PBEsol predicts that CrAu5 intermetallic (Cmmm, orthorhombic) has a density of states within about 0.2 eV of the Fermi level of 0.434 states/eV per atom, a spin polarisation near the Fermi level of 5.84 % and a largest spin moment on one atom of 3.370 μB. PBEsol gives tantalum niobium carbide (TaNbC2) (P-3m1, trigonal) (remark: doubtful) a density of states within about 0.2 eV of the Fermi level of 0.482 states/eV per atom.